crystal	symmetry	case	functional	remark	substitution energy [eV]
stannite Cu2CdGeSe4	I-42m	Ag substituting for Cu, 1 in 8	vdW-DF3-opt2	doubtful: it includes the strain energy of another functional's geometry	0.29
Na$_2$PtS$_2$	#36	Te$_{S}$ center (7-fold site), substituted fraction x = 1/12	r2SCAN+rVV10	-	1.03